Computed values

We ran harmonic transition-state theory on RPBE//rev-vdW-DF2 on the step Mo(OH)* + H* ⟶ H2O* + Mo* on the Mo(110) slab (remark: the saddle is only one stage's, and another may be higher; DFT didn't follow the whole path) and found that its log10 of the site-normalized forward rate constant in s⁻¹ at unit coverages, 200 °C is -0.9, its log10 of the site-normalized forward rate constant in s⁻¹ at unit coverages, 300 °C is 1.7, its log10 of the site-normalized forward rate constant in s⁻¹ at unit coverages, 400 °C is 3.5 and its log₁₀(k_−1/s⁻¹), reverse step, per site with θ = 1 for each reacting adsorbate, T = 300 °C is 9.4.

When RuOF2* → RuOF* + F* on Ru(0001) is calculated with harmonic transition-state theory on optB88-vdW//rev-vdW-DF2 (remark: the same calculation in rev-vdW-DF2 missed its lab check on barriers), the log10 k_f(200 °C) in s⁻¹ is 11.0, the log10 k_f(300 °C) in s⁻¹ is 11.4, the log10 k_f(400 °C) in s⁻¹ is 11.6, the log₁₀(k_−1/s⁻¹), reverse step, per site with θ = 1 for each reacting adsorbate, T = 300 °C is 9.0 and the log10 γ at 300 °C, γ = reaction probability per gas-surface collision is 0.0.

When Rh(PF3)2* dissociation into Rh(PF3)* and PF3* on Rh(211) is calculated with harmonic transition-state theory on rev-vdW-DF2 (remark: this method missed its lab check on barriers; the saddle is mainly another motion than the bond's breaking), the log10 k_f(200 °C) in s⁻¹ is 11.5, the log10 k_f(300 °C) in s⁻¹ is 11.6, the log10 k_f(400 °C) in s⁻¹ is 11.7 and the log₁₀(k_−1/s⁻¹), reverse step, per site with θ = 1 for each reacting adsorbate, T = 300 °C is 10.3.

When the reaction IrO(Cp)* → Ir(Cp)* + O* on Ir(211) is calculated with harmonic transition-state theory on r2SCAN+rVV10//rev-vdW-DF2 (remark: the same calculation in rev-vdW-DF2 missed its lab check on barriers), the log10 k_f(200 °C) in s⁻¹ is 8.7, the log10 k_f(300 °C) in s⁻¹ is 9.4, the log10 k_f(400 °C) in s⁻¹ is 9.9 and the log₁₀(k_−1/s⁻¹), reverse step, per site with θ = 1 for each reacting adsorbate, T = 300 °C is 1.4.